First-principles data

GGA-PBEsol predicts that boron substituting for carbon in tetragonal lanthanum carbide [#139] (1 out of 16) has a N(E) within ~0.4 eV of E<sub>F</sub> of 0.310 states/eV per atom.
GGA-PBEsol gives ordered AlP<sub>0.25</sub>As<sub>0.75</sub> [#6] a bulk elastic modulus of 76 GPa.
GGA-PBEsol gives ordered AlAs<sub>0.5</sub>Sb<sub>0.5</sub> [#160] (remark: doubtful: it includes the strain energy of another functional's geometry) a ΔH<sub>f</sub> of -0.2 eV atom⁻¹.
vdW-DF predicts that the PtPdSi<sub>2</sub> (010) surface [#26] (6.1-Å-thick slab) has a N(E) within ~0.2 eV of E<sub>F</sub> of 0.467 states/eV per atom.
GGA-PBEsol predicts that ordered SrAl<sub>0.75</sub>Ga<sub>0.25</sub>SiH [#156] has a ΔH<sub>mix</sub> relative to SrAlSiH (P3m1) and SrGaSiH (P3m1) of 1.438 meV per atom.
HSE06@PBE gives elemental silicon (Si) a computed band gap E<sub>g</sub> of 1.2 eV. Measurements on it find a band gap of 1.12 eV (adamantine, 300 K).
GGA-PBE gives the (0001) surface of ilmenite-type LiNbO3 [R-3] (9.5 Å film) an E<sub>vac</sub> − E<sub>CBM</sub> of 2.9 eV. As measured, LiNbO3 (R3c) has an electron affinity of 1.5 eV.
GGA-PBEsol gives an atomically thin sheet of Bi<sub>2</sub>Te<sub>2</sub>S an electron band mass of 0.11 m_0.
GGA-PBEsol gives the Pd<sub>2</sub>Ni<sub>3</sub> (001) surface [#71] (6.6-Å-thick slab) an average nearest-neighbour interatomic distance of 2.454 Å, an extent of the slab's atomic coordinates along the surface normal of 4.989 Å and a shortest interatomic distance d<sub>min</sub> of 2.393 Å.
GGA-PBEsol predicts that the (100) surface of PdSe2 [Pa-3] (9.3 Å film) has a N(E) within ~0.2 eV of E<sub>F</sub> of 0.408 states/eV per atom.
r2SCAN+rVV10 gives an atomically thin sheet of CdFeBr<sub>4</sub> [#12] (layer count 1) (remark: doubtful: it includes the strain energy of another functional's geometry) a ΔH<sub>f</sub> of -1.0 eV atom⁻¹.
optB88-vdW predicts that a neutral selenium-site vacancy (next to 3 Sb and 3 Sc) in ScSb<sub>3</sub>Se<sub>4</sub>Te<sub>2</sub> [#8] (supercell size: 30 atoms) has a computed widest gap in the density of states around E<sub>F</sub> of 0.320 eV and a computed energy separation between the highest filled and lowest empty states of 0.320 eV.